Calculated properties

r2SCAN+rVV10 predicts that NaAuGa$_3$ (I4mm) has a heat of formation of -0.23 eV atom⁻¹. r2SCANh predicts that TlPrTe4 (P4/nbm) (remark: 4f moments left out) has a magnetic moment of 0.00 μ_B/atom. DFT-r2SCAN gives Ti$_7$P$_4$ (C2/m) a B$_0$ of 160 GPa. r2SCANh gives YMnW$_2$O$_8$ (P2/c) a heat of formation of -2.61 eV atom⁻¹. the study of doping limits (r2SCAN+rVV10, against HSE06's band edges) predicts that CdAlSbTe (R3m) has an n-type doping limit below the conduction band minimum of 0.40 eV and a VBM-referenced Fermi energy at the hole-doping limit of 0.29 eV. DFT-r2SCAN gives Li$_2$Ag$_4$In$_3$ (C2/m) an average volume per atom of 18.6 A^3/atom. DFT-r2SCAN predicts that PbSc$_3$N$_2$ (P6$_3$/mmc) has an average volume per atom of 15.3 A^3/atom. DFT-r2SCAN predicts that UNiB$_4$ (I4/mmm) has a magnetic moment of 0.00 μ_B/atom. DFT-r2SCAN predicts that the (110) surface of RhO2 (P42/mnm) has a work function φ of 6.54 eV. evGW0 predicts that BiGeTe$_3$ (P-31m) has a calculated bandgap of 0.96 eV. DFT-HSE06 gives CaTaO4 (P-1) a calculated bandgap of 5.28 eV. DFT-r2SCAN gives Ra4HfO6 (R-3c) a B$_0$ of 75 GPa. RPBE gives the CaPdSn(101) surface (Pnma) a RPBE ΔE$_{ads}$(*C) of 3.665 eV, a RPBE adsorption energy of CH$_3$ of 0.86 eV and a ΔE(*C) − ΔE(*CH$_3$) (GGA-RPBE) of 2.80 eV. HSE06 with spin-orbit coupling where it matters, at 300 K predicts that wurtzite AlN (P6$_3$mc) has a HSE06 density-of-states hole mass m$_{dh}$ of 1.65 m_0. DFT-PBEsol predicts that the (0001) surface of layered LiMoO2 (R-3m) has a specific surface energy of 0.46 J m-2. DFT-PBEsol predicts that Ti$_4$BeN$_2$ (Cmcm) has an average volume per atom of 11.4 A^3/atom. DFT-r2SCAN gives Sc$_2$Co$_3$Be (R-3m) a shear modulus of elasticity of 48 GPa and an elastic modulus (E) of 128 GPa. r2SCAN+rVV10 predicts that the Sc$_4$TaN$_5$(010) surface (Immm) has a work function φ of 2.21 eV. B3LYP gives Pb7BiZr8O24 (P1) an average volume per atom of 15.1 A^3/atom. r2SCAN+rVV10 gives NaTlBi (Pnma) a mass per unit volume of 8.18 g/cm^3, a decomposition energy (negative if stable) of 45 meV/atom, an E$_{coh}$ of 2.23 eV atom⁻¹ and a N(E$_F$) of 0.25 per eV per atom. DFT-r2SCAN gives Sc$_2$Zn$_{16}$Ge (R3m) a magnetic moment of 0.00 μ_B/atom. DFT-r2SCAN gives the LaRh$_3$Ga$_2$(11-21) surface (P6/mmm) a specific surface energy of 1.56 J m-2. r2SCAN+rVV10 gives the SrPd$_2$Sb$_2$(201) surface (P4/nmm) a specific surface energy of 0.95 J m-2. DFT-HSE06 predicts that Lu$_{12}$Y$_{11}$AgO$_{24}$(O$_2$)$_{12}$ (Cm) has a calculated bandgap of 1.46 eV.